Compound  Space group  System  experimental value  Method  Static permittivity
TiSiO4 (titanium orthosilicate)  F-43m  at 2 GPa  Ti0.5Si0.5O2 (alloy): static permittivity 23 (sol-gel film calcined at 600 C, 0.5 kHz to 13 MHz, approximate)  DFT (PBEsol)  4.8
α-quartz silicon(IV) oxide  -  +3% equibiaxial strain in (0001)  unstrained SiO2 (quartz, P3121): static permittivity 4.4 (typical approximate value)  r2SCAN+D3(BJ)-ATM  4.4
AgScO2  P63/mmc  -  -  DFT (PBEsol)  13.2
ordered Sc0.75In0.25N  C2/m  at 4.5 GPa  -  DFT (PBE)  44.7
ordered Sc0.5Al0.5N  P3m1  under uniaxial strain of -3.6% in the [11-20] direction, other dimensions fixed  -  DFT (PBEsol)  11.2
AlBN2  P3m1  at 2 GPa  -  DFT (PBEsol)  10.2
ordered Ga0.5Al0.5N  P3m1  -  -  DFT (PBEsol)  9.5
vacancy-ordered double perovskite Rb2SnCl6  Fm-3m  -  -  r2SCAN meta-GGA  6.4